First-principles data

Q: What does HSE06 on r2SCAN+rVV10 geometries give for a 2-QL In2S3 film (α-In2Se3 prototype) with AbBcA–BaCcB stacking and an octahedral–octahedral interface (8 GPa pressure applied perpendicular to the layers, first letter is the lowest site, anion sites in capitals) (remark: not checked against measurements; a layer's own planes slip at some shifts, so it may keep its form only by symmetry)?
A: The highest valence-band energy minus the top-side vacuum energy, at 0.39 of the way from the Γ point to the K point is -5.305 eV, the layer-projected weight of the valence band maximum (VBM) on layer 1 from the bottom is 49 %, the layer-projected weight of the valence band maximum (VBM) on layer 2 from the bottom is 51 %, the EC(Γ) − E_vac,top is -3.943 eV, the layer-projected weight of the conduction band minimum (CBM) on layer 1 from the bottom is 56 % and the layer-projected weight of the conduction band minimum (CBM) on layer 2 from the bottom is 44 %.

Task: estimate the rev-vdW-DF2 result for the reaction Ru(chd)(CO)3* → Ru(CO)3* + chd* on Ru(10-15) precovered with 5.9 O per nm² (1.69 nm² cell, chd: 1,3-cyclohexadiene) (remark: this method missed its lab check on clean surfaces' barriers; the barrier may be far too high, as the path may not begin at the reactant's lowest pose; the layer rearranges into a higher form than its reference, and a lower one may exist; the search may have missed a lower arrangement of the layer; DFT didn't follow the whole path).
Answer: ETS relative to the gas-phase reactant -1.03 eV

Q: What does HSE06 give for substitutional W on an Ga site with added H near the amorphous SiO2/amorphous InGaZnO4 interface (z = 0.3 Å into amorphous InGaZnO4, with z = 0 at interface 1) (remark: one site in one model; the passivant doesn't stay bonded at the defect; an unsure charge correction; its depth differs with its charge; not checked against measurements)?
A: The Eb (positive if bound) vs. interstitial H 6.0 Å into amorphous InGaZnO4, EF at the valence band maximum of amorphous InGaZnO4 is -0.12 eV and the binding energy (positive if bound) relative to interstitial H 6.0 Å into the amorphous InGaZnO4, Fermi level at mid-gap of amorphous InGaZnO4 is -0.12 eV.

Q: What does r²SCAN give for near-interface O vacancy in GeO2/Ge(001) (0.4 Å deep in amorphous GeO2 measured from interface 1, site bonded to 2 Ge atoms, Fermi level at the VBM of Ge, O2 molecules as reservoir) (remark: one site in one model; not checked against measurements)?
A: The formation energy for a defect charge of +1 is 4.02 eV, the formation energy for a defect charge of 0 is 3.39 eV, the formation energy for a defect charge of -1 is 4.03 eV and the formation energy for a defect charge of -2 is 4.39 eV.

Q: What does r2SCAN ΔSCF on r2SCAN+rVV10 geometries give for a surface Ga atom (bonded to 3 O, and to Cl of the adsorbate; 0.1 Å above the adsorbate-free surface's top heavy atom; Ga-O 1.82 to 1.91 Å, Ga-adsorbate Cl 2.22 Å) beside reacted HfCl4 (split into Cl3Hf (on Ga and O) and Cl (on Ga)) on bare β-Ga2O3(010) (coverage 0.73 per nm²) (remark: its lab check passed, but had no case like this; the surface is metastable, as it has a lower form; its calibration, in a metal, may not carry over; other products may be lower)?
A: The Ga 2p3/2 binding energy (referenced to the vacuum level of the adsorbate-free surface, calibrated to one measured line) is 1123.81 eV.

Task: estimate the LDA result for layered hexagonal phase of AlN containing strontium at 8.33% and silicon at 8.33% of the cation sites, constrained to stay flat (fully relaxed, single Al40Sr4Si4N48 SQS) (remark: not checked against measurements).
Answer: unit-cell edge length a 3.348 Å and lattice parameter c 4.206 Å

Q: What does r2SCAN with HSE06 band edges give for Pd at the Al position in yttrium aluminum garnet (Y3Al5O12) (Wyckoff 16a site with 6 O neighbours, mean distance 1.92 Å, under the most favourable growth conditions, Δμ_Pd = -0.11 eV and Δμ_Al = -6.85 eV relative to the elemental phases) (remark: not checked against measurements)?
A: The defect formation energy ΔHD,q (q = +1, EF = EV) is -1.64 eV, the defect formation energy ΔHD,q (q = 0, EF = EV) is 1.40 eV, the defect formation energy ΔHD,q (q = -1, EF = EV) is 4.95 eV, the defect formation energy ΔHD,q (q = -2, EF = EV) is 10.33 eV, the defect formation energy ΔHD,q (q = -3, EF = EV) is 15.75 eV and the midgap formation energy is 1.40 eV.

Task: estimate the RPBE on rescaled r2SCAN geometries (VASP) result for P on Au's site at the intrinsic stacking fault on (111) in Au (space group Fm-3m) (relative to its site in the bulk) (remark: not checked against measurements; a lower structure may be missing).
Answer: site energy ΔE in a hexagonal (ABA) stacking environment, 1.2 Å from the central plane of the planar defect -0.055 eV and relative energy of the site with local cubic stacking at a distance of 3.6 Å from the middle of the fault -0.035 eV

Task: estimate the HSE06 result for P on Ge's site next to Sb on Si's site in zinc-blende SiGe (space group F-43m) (an ordered alloy, charge +1, spin 1/2, about C3v symmetry, nucleus: Si with 4 Ge at 2.39 to 2.40 Å, 9.64 Å from the atom with the most spin, mean of 3 alike) (remark: rough, as it's sensitive to the k-mesh; the isotropic part lacks core polarization).
Answer: A_iso(²⁹Si) -15.3 MHz and axial spin-dipolar term b of the ²⁹Si A-tensor (A∥ = a_iso + 2b) -0.22 MHz

Task: estimate the rev-vdW-DF2 result for Al(CH2CHCH2)(CH3)2 adsorbed on the (10-11) facet of Ni2Al3 with Al as the terminating layer.
Answer: shortest Al-Al bond length at the adsorbate/surface interface 2.64 Å, minimum adsorbate–surface C–Al distance 2.04 Å, d_max(Al-C) within the adsorbate 2.25 Å, C–C bond length in the adsorbate 1.55 Å and d_Al–H of the adsorbed species 2.01 Å

Task: estimate the PBEsol on HSE06 geometries result for a B-on-N antisite in c-BN (charge +3, spin 1/2, about C1 symmetry, nucleus: N with 4 B at 1.55 to 1.58 Å, 2.02 Å from the atom with the most spin) (remark: this charge is never the stable one).
Answer: isotropic ¹⁴N hfcc 26.7 MHz, ¹⁴N anisotropic hyperfine constant b (A∥ = a + 2b) 6.25 MHz, quadrupolar coupling constant CQ for nitrogen-14 0.79 MHz and local spin population from Voronoi analysis 0.105 electrons

Q: What does PBEsol give for tetragonal (P42/nmc) HfO2 with Y on 12.5% of the cation sites and compensating vacancies on 3.12% of the O sites (clamped to the polar phase's (111) plane at -2% biaxial strain, in its own lowest orientation, one quasi-random Hf28Y4O62 cell) (remark: the same calculation in r2SCAN+rVV10 missed its lab check; the tetragonal cell is distorted, and is tetragonal only on average)?
A: The total energy relative to the ferroelectric orthorhombic (Pca2_1) film is -19.1 meV per formula unit.

Task: estimate the optB88-vdW//rev-vdW-DF2 result for atomic H adsorbed on Si-terminated PtSi(011) (axes b < a < c) precovered with 7.6 Pt per nm² (1.58 nm² cell) (remark: the same calculation in rev-vdW-DF2 missed its lab check on clean surfaces; the surface itself rearranges; the layer rearranges into a lower form than its reference).
Answer: ΔEf (vs. H2(g)) -0.56 eV and change in E_ads with respect to the pristine surface (positive = less strongly bound) 0.08 eV

Q: What does transition-state theory on r2SCAN+rVV10 give for one HF molecule in amorphous Si40O70 (SiOₓ, x = 1.75) (at one cell's bottleneck, in a ring of 8 Si and 7 O atoms, centred 2.48 Å from the nearest atom of the undisturbed glass, closest contact H to O 1.66 Å) (remark: not checked against measurements; the glass is a bond-switching model; may hold only below about 10^3 Pa; uncertain by an order of magnitude or more; a real film may be far more permeable)?
A: The decadic logarithm of the gas permeability coefficient in mol·m⁻¹·s⁻¹·Pa⁻¹ for that cell at infinite dilution and 25 °C is -12.4.

Task: estimate the LC-ωPBE-D3(BJ)/SMD//B3LYP-D4 result for the oxidation of the Ge–Ge bond in the germanium cluster model Ge(OH)F2–GeH3 by peracetic acid in aqueous solution (3 additional explicit water molecules, 1 M etchant, stepwise oxidation) (remark: this method missed its lab check; in ωB97M-V/SMD it lies below a neighboring minimum, so is no barrier from that side).
Answer: ΔG‡(TS2, H transfer) measured from the separated reactants at 25 °C 58.3 kJ/mol

Task: estimate the r2SCAN ΔSCF on r2SCAN+rVV10 geometries result for a surface Si atom (bonded to 4 O, and to O of the adsorbate; 1.5 Å below the adsorbate-free surface's top heavy atom) beside intact adsorbed SiPh(OMe)3 on dried amorphous SiO2, with strained, exposed Si and 1.4 free OH per nm² (coverage 0.69 per nm²) (remark: its lab check passed, but had no case like this; one small patch, and a learned potential made the glass; the surface is metastable, as it has a lower form; at best metastable, as a reacted form is lower).
Answer: Si 2p3/2 binding energy (referenced to the vacuum level of the adsorbate-free surface, calibrated to one measured line) 109.43 eV, ΔEB(Si 2p3/2) relative to the substrate line 0.62 eV, Si 2p3/2 initial-state shift vs. the substrate line 0.92 eV and Si 2p3/2 XPS shift due to final-state effects, measured from the substrate's own peak -0.30 eV

Q: What does r²SCAN give for β-Ga2O3 (space group C2/m) doped with 6.3×10²⁰ cm⁻³ Nb substituting for 1.67% of the Ga (charge-neutral periodic doping, site bonded to 6 oxygen atoms, cell fixed to the undoped r2SCAN lattice, dopant site symmetry m, no spin-orbit interaction) (remark: not checked against measurements)?
A: The computed intrinsic band gap of the host material is 2.964 eV.

Task: estimate the r2SCAN-D4/SMD//B3LYP-D4 result for the aqueous SiF3-NHCH3 + HF reaction (Si–N cleavage, SiCN cluster model) (3 added explicit waters, c(etchant) = 1 mol/L, along the associative path) (remark: this method missed its lab check; the change with temperature is unreliable; ωB97M-V's Si-N barriers are far below those from measured etch rates).
Answer: log10(k_Eyring/s⁻¹) per bond at 80 °C with 1 mol/L etchant 2.1

Q: What does HSE06 give for a complex of N at the O position and La at the Zr position in zircon-type ZrSiO4 (charge +1, spin 1/2, about C1 symmetry, nucleus: La with 7 O at 2.29 to 2.47 Å and 1 N at 2.64 Å, part of the defect, 2.64 Å from the atom with the most spin) (remark: a lower, rearranged state exists; the isotropic part lacks core polarization)?
A: The A_iso(¹³⁹La) is 39.1 MHz and the axial component T of the ¹³⁹La A-tensor (A∥ = a_iso + 2T) is 23.7 MHz.

Task: estimate the ωB97M-V/SMD//B3LYP-D4 result for the aqueous oxidation of the Si-Sb bond of SiH2(OH)-SbH2 (a cluster model of antimony-doped silicon) by H2SO5 (microsolvated by 3 additional waters, 1 M etchant with its components preassociated, oxidation in a single step) (remark: this method missed its lab check; a lower path may exist).
Answer: overall free-energy barrier ΔG‡ (25 °C, largest climb from the reactants or any earlier minimum) 67.4 kJ/mol and log10(k_Eyring/s⁻¹) per bond at 25 °C with 1 mol/L pre-associated etchant 1.0

Q: What does PBEsol on r2SCAN+rVV10 geometries give for a vacancy of O at the 180° domain wall on (010) in polar orthorhombic (Pca21) HfO2 (with the tetragonal pattern kept and the polar layers in register, at -1% biaxial strain across the polar axis, charge 0, defect at (0.25, 0.25, 0.25) of the non-polar parent's cell, 4-fold O site, one defect per 53 Å² of wall, wall moving with oxygen staying in its cation tetrahedron) (remark: not checked against measurements)?
A: The barrier to the wall stepping through the defect in the more favorable direction is 0.147 eV, the energy barrier for the domain wall to step through the defect in the harder direction is 0.247 eV, the highest overall energy barrier for domain-wall motion past the defect in the easier direction is 0.268 eV, the overall migration barrier of the domain wall past the defect in the harder direction is 0.268 eV and the barrier to domain-wall motion in the defect-free reference, same wall area is 0.182 eV.

Task: estimate the r2SCAN+rVV10 result for the Ru(0001)/w-Al0.67Sc0.33N(0001)/Ru(0001) junction in short circuit (8 cation planes thick, ordered alloy with zigzag chains of the rarer cation, hcp Ru strained to fit the film, abrupt single-domain model, with 2/3 N added for each outermost cation at its top interface, polarized toward the top interface, planes counted from the interface that the polarization points away from) (remark: not checked against measurements).
Answer: avg. cation Bader charge, cation plane no. 7 2.23 e and avg. cation Bader charge, cation plane no. 8 2.22 e

Task: estimate the r2SCAN molecular dynamics result for one impact of a neutral 50 eV Ar atom on (100) surface of silicon, initially bare with p(2×2) buckled dimers, after addition of 13.5 fluorine atoms per square nanometer (normally incident, offset 0.1 Å from the centre of the widest interatomic gap at the top, straight-line path 1.44 Å from the F 0.5 Å below the top and 0.89 Å from the Si 3.5 Å below the top, Ts = 0 K, depth positive into the host from its highest atom, negative above) (remark: one trajectory, not a mean).
Answer: kinetic energy (KE) of the substrate atoms at a simulation time of 515.3 fs 2.55 eV

Q: What does r2SCAN+rVV10 give for the reaction PH3(g) → PH2* + H* (dissociative adsorption; PH2 goes to the Ga atom and H to the P atom) at two bonded surface atoms (bare Ga and bare P) on unpassivated clean GaAs(110) surface (surface supercell of 1.35 nm²)?
A: The d(P–Ga) at the TS (bond formed) is 2.38 Å, the d(H–P) at the TS (bond formed) is 1.71 Å, the d(P–H) at the TS (bond cleaved) is 1.75 Å and the lower bound on ν‡ (imaginary mode, absolute value) is 962 cm-1.